Simulation summary

Formula  Case  Theory  Remark  Substrate work function before coating [eV]
bare Al(111) surface  ordered monolayer of the phosphonic acid C6H7O3P (R-PO(OH)2 → RPO3* + H2, R = phenyl), 3.63 molecules/nm², 1 per cell  optB88-vdW on rev-vdW-DF2 geometries  not checked against measurements; noisy by about 0.05 eV  4.22
Ta-terminated (0001) face of θ-TaN  ordered monolayer of the phosphonic acid C10H6F17O3P (R-PO(OH)2 → RPO3H* + ½ H2, R = 1H,1H,2H,2H-perfluorodecyl), 3.84 molecules/nm², 2 per cell  BEEF-vdW on rev-vdW-DF2 geometries  not checked against measurements  5.25
bare Pt(111) surface  ordered monolayer of the phosphonic acid C11H25O4P (R-PO(OH)2 → RPO3H* + ½ H2, R = 11-hydroxyundecyl), 5 molecules/nm², 1 per cell  r2SCAN+rVV10 on rev-vdW-DF2 geometries  not checked against measurements  5.84
bare ZrN(100)  ordered monolayer of the thiol C18H38S (R-SH → RS* + ½ H2, R = octadecyl), 3.82 molecules per nm², 2 per cell  optB88-vdW on rev-vdW-DF2 geometries  not checked against measurements; noisy by about 0.05 eV  2.70
bare Ir(111) surface  ordered monolayer of the carboxylic acid C5H10O2 (R-COOH → RCOO* + ½ H2, R = butyl), 3.93 molecules/nm², 1 per cell  r2SCAN+rVV10 on rev-vdW-DF2 geometries  not checked against measurements  5.64
bare Ta(110)  ordered monolayer of the phosphonic acid C6H6F9O3P (R-PO(OH)2 → RPO3H* + ½ H2, R = 1H,1H,2H,2H-perfluorohexyl), 3.26 molecules per nm², 1 per cell  optB88-vdW on rev-vdW-DF2 geometries  not checked against measurements; noisy by about 0.05 eV  4.97
bare Rh(111) surface  ordered monolayer of the phosphonic acid C6H7O3P (R-PO(OH)2 → RPO3H* + ½ H2, R = phenyl), 4.6 molecules/nm², 2 per cell  optB88-vdW on rev-vdW-DF2 geometries  not checked against measurements; noisy by about 0.05 eV  5.46
bare (110) surface of RuAl  ordered monolayer of the phosphonic acid C6H6F9O3P (R-PO(OH)2 → RPO3H* + ½ H2, R = 1H,1H,2H,2H-perfluorohexyl), 2.28 molecules/nm², 2 per cell  optB88-vdW on rev-vdW-DF2 geometries  not checked against measurements; r2SCAN+rVV10's magnetism here may be an artefact; noisy by about 0.05 eV  4.93
bare Cu(110) surface  ordered monolayer of the carboxylic acid C9H18O2 (R-COOH → RCOO* + ½ H2, R = octyl), 4.46 molecules/nm², 2 per cell  r2SCAN+rVV10 on rev-vdW-DF2 geometries  not checked against measurements  4.55